* cobalt disilicide [Fm-3m], (111) cleavage with Si replacing Co atoms at the fracture plane, fluorite-type structure, 2.05 Si per nm² or 1 per 4 primitive cells of the plane, neutral cell, cut between atomic planes 1.53 Å apart, with Si outermost on both sides: RPBE on rescaled r2SCAN geometries (remark: not checked against measurements) change in the relaxed work of separation per Si atom (its segregation energy from the crystal to the new surface, negative if it embrittles) -0.76 eV, relative change in the relaxed work of separation (from the pure crystal's) -9.2 %, relaxed work of separation (both faces together) 2.38 J/m²